{"compound": "WRh5", "space_group": "P-62m", "method": "DFT (r2SCAN)", "resistivity times mean free path [10⁻¹⁶ Ω m²]": 7.9, "resistivity times mean free path, along the best axis [10⁻¹⁶ Ω m²]": 5.3, "resistivity times mean free path, along the worst axis [10⁻¹⁶ Ω m²]": 10.5, "spin polarisation of the current, negative for the minority spin [%]": 0.00}
{"compound": "Zr4Ir2N", "space_group": "Fd-3m", "method": "DFT (r2SCAN)", "formation energy [eV/atom]": -1.20}
{"compound": "LuPt2Si2", "space_group": "I4/mmm", "system": "(103) surface", "method": "DFT (r2SCAN)", "surface energy [J/m2]": 1.20}
{"compound": "LiIr", "space_group": "P-6m2", "method": "DFT (r2SCAN)", "formation energy [eV/atom]": -0.26}
{"compound": "LaCoNi4", "space_group": "Cmmm", "system": "j: 1.1, double counting: fixed, bands: r2scan, kelvin: 600", "method": "r2SCAN+DMFT at 600 K with J = 1.1 eV and a fixed double counting", "resistivity's change with a tenth of the assumed scattering rate [%]": 42, "paramagnet's electronic thermal conductivity at 600 K by DMFT [W/(m K)]": 21.2}
{"compound": "tin monotelluride", "space_group": "Pnma", "method": "Boltzmann equation in r2SCAN+rVV10", "share of the lattice thermal conductivity that is tunnelling between modes at 300 K by the Boltzmann equation in r2SCAN [%]": 4.00, "ratio of the lattice thermal conductivity in r2SCAN with dispersion forces at 300 K in the best direction to that in the worst": 3.1, "lattice thermal conductivity in its worst direction at 300 K by the Boltzmann equation in r2SCAN [W/(m K)]": 0.68, "mean width of the phonons, as a share of their frequency, in r2SCAN with dispersion forces at 300 K [%]": 1.9, "mean lattice thermal conductivity at 300 K by the Boltzmann equation in r2SCAN [W/(m K)]": 1.37, "measured": "SnTe (Fm-3m): thermal conductivity = 9.1 W/(m K) (300 K)"}
{"compound": "CsYCdSe3", "space_group": "Cmcm", "method": "r2SCAN's harmonic phonons", "zero-point shift of the gap at a fixed lattice, with r2SCAN's phonons [meV]": -118, "shift of the gap at 300 K at a fixed lattice, with r2SCAN's phonons [meV]": -265}
{"compound": "WMo2", "space_group": "Fmmm", "method": "DFT (r2SCAN)", "formation energy [eV/atom]": 0.00}